Formula & Symmetry & Functional & net magnetization [μB/atom] \\
\hline
Ge$_2$ON$_2$ & Cc & DFT (r2SCAN) & 0.00 \\